Crystal	System	Method	Remark	Final-state energy relative to the isolated neutral dangling bond and gas-phase HCl [eV]
threefold-coordinated Si atom with one dangling bond and three O neighbours, near the interface between SiO<sub>2</sub> and Si(110)	4.3 Å into the amorphous SiO2 from interface 2, total charge 0, reaction: Si• + HCl → Si-Cl + H	RPBE	one path at one site in one model; the path dips below its end; not checked against measurements	0.79
germanium dangling bond back-bonded to three germanium atoms near the interface of GeO<sub>2</sub> with Ge(001)	1.5 Å into the Ge from interface 2, total charge 0, reaction: Ge• + HCl → Ge-Cl + H	LC-ωPBE	one path at one site in one model; the released atom ends up bonded, not free; an end point may not be fully relaxed; not checked against measurements	1.36